DFT results

Calculations on a Pca2_1 Hf₀.₅Zr₀.₅O₂ (101) slab in vacuum (8 cation layers) (polar axis c, Hf and Zr in alternate planes, with 1 × (O²⁻ added on the positive face and O²⁻ taken off on the negative face) per 37 Å² cell) with r²SCAN+rVV10 (remark: not checked against measurements; includes the effect of the field from its faces' net charge; it may have no barrier to the lower form; only metastable) yield an excess stress per face along the cell's 5.04 Å edge (positive if tensile) of -0.61 N/m, an excess stress per face perpendicular to the cell's 5.04 Å edge (positive if tensile) of 5.15 N/m and a magnitude of the shear excess stress per face along the cell's 5.04 Å edge of 0.91 N/m.